Computed values

At the r²SCAN+rVV10 level, K₃CeTb₂S₆ (space group C2/m) shows an electron mass (at 4° from the normal to the ab plane) of 0.77 m_e and an electron mass (across that direction) of 0.70 m_e.
According to r²SCAN+rVV10, C₁₀H₁₁ClO₄S (space group P2₁) has an electron mass (along a) of 2.1 m_e and an electron mass (along b) of 3.5 m_e.
According to r²SCAN+rVV10, Cd₃GeCl₈ (space group R-3m) has an electron mass (in the ab plane) of 0.42 m_e and an electron mass (along c) of 0.51 m_e.
At the r²SCAN+U level, Cd₂MnPuO₆ (space group R-3) shows an electron mass (in the ab plane) of 1.6 m_e and an electron mass (along c) of 3.5 m_e.
At the r²SCAN+U+rVV10 level, Sn2MoF8 (space group P-1) shows an electron mass (at 12° from [110]) of 4.1 m_e, an electron mass (at 12° from the normal to the ab plane) of 8.1 m_e and an electron mass (along [1−10]) of 35 m_e.
At the DFT-r2SCAN level, PbPdIO₆ (space group C2) shows an electron mass (at 13° from the normal to the bc plane) of 1.3 m_e, an electron mass (along b) of 2.2 m_e and an electron mass (at 13° from c) of 7.3 m_e.
At the r²SCAN+rVV10 level, C₃H₉N₃O₃ (space group P-1) shows an electron mass (at 24° from b) of 4.0 m_e, an electron mass (at 23° from [101]) of 6.1 m_e and an electron mass (at 22° from [11−1]) of 9.0 m_e.
At the r²SCAN+U level, Ba₃Fe₂O₆ (space group I4/mmm) shows an electron mass (in the ab plane) of 1.0 m_e and an electron mass (along c) of 1.8 m_e.